First-principles data

Q: What does r2SCAN+rVV10 give for MoTeSe/MgAl2Se4 bilayer?
A: The binding energy per unit area is 14.3 meV/Å², the d_int is 3.58 angstrom and the interfacial dipole step ΔV is 0.122 eV.

Task: estimate the r2SCAN+rVV10 with HSE06 band edges result for a film of tetragonal InGaP2(100) [zincblende (110)] on cubic CaO(100).
Answer: ΔE_v (InGaP2 relative to CaO) 2.06 eV and ΔE_c (InGaP2 relative to CaO) -1.47 eV

Task: estimate the r2SCAN+rVV10 result for tetragonal TiAl3(112) with a tetragonal NbPd3(112) overlayer.
Answer: ideal work of separation 4.22 J m-2, shortest nearest-neighbour distance across the interface 2.46 angstrom and contact potential difference Φ(NbPd3) − Φ(TiAl3) 0.697 eV

Task: estimate the r2SCAN+rVV10 result for hexagonal GaN(10-10) with a cubic Laves phase YNi2(100) overlayer.
Answer: shortest nearest-neighbour distance across the interface 2.17 angstrom and interface dipole barrier -1.64 eV

Q: What does r2SCAN+rVV10 give for the interface between Cu(111) and CaF2(111) (remark: this method failed a lab check: a work of adhesion's change between two substrates)?
A: The ideal work of separation is 0.430 J m-2, the W_ad (capped at 2γ_metal) is 0.430 J m-2 and the angle of contact is 140 °.
In the lab, Cu on CaF2 shows a work of adhesion of 0.3 J/m² (1593 K, liquid metal, in helium, contact angle).

Q: What does r2SCAN+rVV10 with HSE06 band edges give for a film of palmierite-type Ba3V2O8(0001) on trigonal MgCl2(0001)?
A: The ΔE_v (Ba3V2O8 relative to MgCl2) is 3.68 eV and the ΔE_c (Ba3V2O8 relative to MgCl2) is 2.02 eV.

Q: What does r2SCAN+rVV10 with HSE06 band edges give for rhombohedral Al6Ge5(11-20) contacted by fcc Pd(100) (remark: this method failed a lab check: a barrier's change between two metals on one substrate)?
A: The n-SBH is 0.870 eV and the p-SBH is -0.0626 eV.

Task: estimate the r2SCAN+rVV10 with HSE06 band edges result for HfSeS/MoSe2 bilayer.
Answer: ΔE_c (HfSeS relative to MoSe2) -0.886 eV

Q: What does r2SCAN+rVV10 give for trigonal BaMg2As2(10-11) with a cubic AlSb(100) overlayer?
A: The ideal work of separation is 0.708 J m-2, the shortest nearest-neighbour distance across the interface is 2.50 angstrom and the interface dipole barrier is 1.94 eV.

Task: estimate the r2SCAN+rVV10 result for W0.25Mo0.75S2/MoSTe bilayer.
Answer: binding energy per unit area 18.0 meV/Å², d_int 3.67 angstrom and interfacial dipole step ΔV 0.118 eV

Q: What does r2SCAN+rVV10 with HSE06 band edges give for a film of rhombohedral TlBiS2(0001) on rhombohedral Bi2Se3(0001)?
A: The ΔE_v (TlBiS2 relative to Bi2Se3) is 1.27 eV and the ΔE_c (TlBiS2 relative to Bi2Se3) is 1.44 eV.

Task: estimate the r2SCAN+rVV10 with HSE06 band edges result for a film of orthorhombic SiS2(110) on chalcopyrite AgAlTe2(101).
Answer: ΔE_v (SiS2 relative to AgAlTe2) -1.92 eV and ΔE_c (SiS2 relative to AgAlTe2) -0.00719 eV